First-principles data

At the DFT-PBE level, SnSi₂Ge₃ (Cc, No. 9) shows a directionally averaged hole effective mass (harmonic mean) of 0.071 m_e.
At the DFT-PBEsol level, InGaN2 (P3m1) (+2.4% biaxial strain in the (0001) plane, other dimensions held) (remark: doubtful: the gap is so narrow that the bands may be inverted) shows a directionally averaged hole effective mass (harmonic mean) of 0.108 m_e.
At the DFT-PBEsol level, beryllium carbide (Fm3̄m, No. 225) (-2.25% [111] uniaxial strain) shows a directionally averaged hole effective mass (harmonic mean) of 0.295 m_e, an energy difference ΔE with respect to the unstrained lattice of 5.349 meV atom⁻¹ and a stress along the uniaxial loading direction (positive for tension) of -11.62 GPa.
According to DFT-PBEsol, AlBN₂ (Pmc2₁, No. 26) (+1% [100] uniaxial strain) (remark: doubtful) has a directionally averaged hole effective mass (harmonic mean) of 0.934 m_e.
According to DFT-PBEsol, Ga2AlN3 (Cm) (+3% biaxial strain in the (100) plane) has a directionally averaged hole effective mass (harmonic mean) of 0.484 m_e, an energy difference ΔE with respect to the unstrained lattice of 21.41 meV atom⁻¹ and a mean in-plane stress (negative in compression) of 10.13 GPa.
According to DFT-r2SCAN, TiSi₂O₆ (C222, No. 21) (cell parameters taken from SnSi₂O₆) has a directionally averaged hole effective mass (harmonic mean) of 2.250 m_e.
At the rVV10 level, MgCdPb2O4 (I4mm) (+0.8% biaxial strain in the (001) plane) (remark: doubtful: the gap is so narrow that the bands may be inverted) shows a directionally averaged hole effective mass (harmonic mean) of 1.102 m_e.
According to DFT-PBEsol, K₃SbTe₄ (I4̄3m, No. 217) (remark: doubtful: the gap is so narrow that the bands may be inverted) has a directionally averaged hole effective mass (harmonic mean) of 0.817 m_e.
According to DFT-PBE, Li₂NbAsO₆ (R3̄, No. 148) has a directionally averaged hole effective mass (harmonic mean) of 2.190 m_e, a Hill-averaged shear modulus GH of 117.1 GPa, a Hill-averaged Young's modulus of 281.2 GPa, an elastic stiffness coefficient c11 of 305.2 GPa and an elastic stiffness coefficient c12 of 57.75 GPa.
At the DFT-r2SCAN level, lead nickel tungstate (Fm3̄m, No. 225) (-1% [001] uniaxial strain) (remark: doubtful) shows a directionally averaged hole effective mass (harmonic mean) of 0.709 m_e.
According to DFT-PBE, bismuth triselenide (Pnma, No. 62) (remark: doubtful) has a directionally averaged hole effective mass (harmonic mean) of 0.324 m_e. Measurements on Bi2Se3 (R-3m) find a hole mass of 0.25 m_e (1e+19 carriers per cm³, density-of-states, p-type, approximate).
According to GLLB-SC, cubic lead titanium oxide has a directionally averaged hole effective mass (harmonic mean) of 0.509 m_e.
According to r2SCAN+D3(BJ), orthorhombic silicon diselenide (Ibam, No. 72) has a directionally averaged hole effective mass (harmonic mean) of 1.301 m_e.
According to rSCAN, Tl₃AsS₃ (R3m, No. 160) (under biaxial strain of +2% in the (112̄0) plane, other dimensions fixed) has a directionally averaged hole effective mass (harmonic mean) of 0.491 m_e.
According to optB88-vdW, Ba₂ZrTiO₆ (P4/mmm, No. 123) (ε_biax = -2.25% in the (001) plane) (remark: doubtful) has a directionally averaged hole effective mass (harmonic mean) of 1.250 m_e.
At the PBE+D3(BJ) level, InGaS₂ (P6̄m2, No. 187) shows a directionally averaged hole effective mass (harmonic mean) of 0.368 m_e, a Hill-averaged shear modulus GH of 19.03 GPa, a Hill-averaged Young's modulus of 47.65 GPa, an elastic stiffness coefficient c11 of 88.22 GPa and an elastic stiffness coefficient c12 of 28.19 GPa.
According to WC+SOC, cubic perovskite rubidium zinc fluoride (Pm3̄m, No. 221) (ε_biax = +1.5% in the (111) plane) (remark: doubtful) has a directionally averaged hole effective mass (harmonic mean) of 1.161 m_e.
At the MS2 level, lutetium pyrosilicate (Fd3̄m, No. 227) shows a directionally averaged hole effective mass (harmonic mean) of 1.330 m_e.
At the DFT-r2SCAN level, SrCaO₂ (R3̄m, No. 166) (+2.4% [0001] uniaxial strain) shows a directionally averaged hole effective mass (harmonic mean) of 0.909 m_e, an energy difference ΔE with respect to the unstrained lattice of 4.675 meV atom⁻¹ and a stress along the uniaxial loading direction (positive for tension) of 4.111 GPa.
At the DFT-PBEsol level, potassium hexafluorogallate (Fm3̄m, No. 225) (remark: doubtful) shows a directionally averaged hole effective mass (harmonic mean) of 5.314 m_e.
According to DFT-PBE, TaVO₅ (P2₁/m, No. 11) (applied [010]–[001] shear of +3.38%) has a directionally averaged hole effective mass (harmonic mean) of 2.784 m_e, an energy difference ΔE with respect to the unstrained lattice of 1.003 meV atom⁻¹ and a τ of 0.810 GPa.
According to DFT-PBEsol, BaSrHf₂O₆ (P4/mmm, No. 123) (+2.4% [001] uniaxial strain) (remark: doubtful) has a directionally averaged hole effective mass (harmonic mean) of 1.216 m_e.
At the DFT-PBE level, Sn3HfF10 (Pmmm) (at 12 GPa) (remark: doubtful) shows a directionally averaged hole effective mass (harmonic mean) of 2.030 m_e.
According to DFT-PBE, Ba₂SnZrO₆ (P4/mmm, No. 123) (remark: doubtful) has a directionally averaged hole effective mass (harmonic mean) of 1.205 m_e.